First-principles data

* Y2Sc3N5 [C2/m], biaxially strained by +1.5% in the (001) plane: MACE-MPA-0+D3(BJ) (machine-learned potential) energy difference ΔE with respect to the unstrained lattice 7.574 meV/atom, average in-plane normal stress (+ tensile, − compressive) 6.275 GPa
* In2GaAlO6 [R3], uniaxial strain ε = +1.2% along [1-100]: DFT (PBE) energy difference ΔE with respect to the unstrained lattice 1.072 meV/atom, uniaxial stress σ (positive in tension) 2.743 GPa
* PbSnSSe [Pmm2], -0.75% biaxial strain in the (001) plane: PET-OMat-S (machine-learned potential) energy difference ΔE with respect to the unstrained lattice 0.749 meV/atom, average in-plane normal stress (+ tensile, − compressive) -0.571 GPa
* YScInN3 [Imm2], -2.4% equibiaxial strain in (001), other strain components zero: PET-OMAD-S (machine-learned potential) energy difference ΔE with respect to the unstrained lattice 20.39 meV/atom, average in-plane normal stress (+ tensile, − compressive) -11.29 GPa